formula, case, method, remark, K magnetic moment (Hirshfeld) [Bohr magnetons], net spin moment [Bohr magnetons]
K (single atom) / free-standing pristine 1L 1T-ZrS₂, where the atom settles on the sheet, r²SCAN+rVV10, the spin state depends on the k-mesh, 0.00, 1